First-principles data

The vacancy–S complex (Vac_Ga–S_O) in monoclinic Ga2O3 (Ga site: 4-fold O coordination, mean distance 1.84 Å, O site: 3-fold Ga coordination, mean distance 1.91 Å, net moment 1 μB (q = -2) and 0 μB (q = -3)) was studied in r²SCAN (remark: one charge is never the lowest (negative U); such barriers missed their lab check, and real ones can be far lower), where its classical electron capture barrier at charge -2 from the configuration coordinate diagram equals 0.00 eV and its non-radiative electron-capture barrier by Marcus theory, starting from charge state -2 equals 0.00 eV. Si–N bond cleavage in Si(CH3)(OH)2-NHSiH3 (SiCN cluster model) by HF with HCl in aqueous solution (3 extra explicit H2O, [preassociated etchant] = 1 M, associative mechanism) was studied in ωB97M-V/C-PCM//B3LYP-D4 (remark: this method missed its lab check; the change with temperature is unreliable; ωB97M-V's Si-N barriers are far below those from measured etch rates), where its common logarithm of the transition-state theory (TST) rate per bond per second with 1 molar pre-associated etchant at 80 °C equals 8.4.